Calculated properties

According to r2SCAN meta-GGA, the (13-1) facet of SnSi9 (tin silicide) (Cc, #9) (remark: may be polar) has a specific surface energy of 1.39 J/m^2. According to r2SCAN meta-GGA, the (113) surface of Fe2Co3Pd6Sn (P4/mmm) has a specific surface energy of 1.84 J/m^2. At the r2SCAN+rVV10 level, the (21-30) facet of Cs2PtGe3 (cesium platinum germanide) (P-62m, #189) shows a specific surface energy of 0.39 J/m^2. At the r2SCAN meta-GGA level, the (10-14) facet of Sc-Ti-Tc compound ScTi2Tc4 (R-3m, #166) shows a specific surface energy of 2.68 J/m^2. At the r2SCAN meta-GGA level, Ag2 Cu1 O4 P1(111) (P1, #1) (remark: may be polar) shows a specific surface energy of 0.51 J/m^2. At the r2SCAN meta-GGA level, the (111) facet of MnMoN2 (manganese molybdenum nitride) (Pbcm, #57) shows a specific surface energy of 2.39 J/m^2. According to r2SCAN meta-GGA, Ge2 Mo1 N5 Ta1(0001) (P-6m2, #187) has a specific surface energy of 0.05 J/m^2. According to r2SCAN meta-GGA, the (01-12) facet of ZrCu2As2 (zirconium copper arsenide) (P-3m1, #164) has a specific surface energy of 0.67 J/m^2.